DFT results

## zinc-blende SiGe (F-43m), Ga on Si's site next to P on Ge's site, an ordered alloy, charge 0, C3v symmetry
DFT (r2SCAN) results
average P–Si bond length (3 bonds of the defect P, 64-site supercell, single k-point): 2.335 angstrom
total spin moment m_spin: 0 μB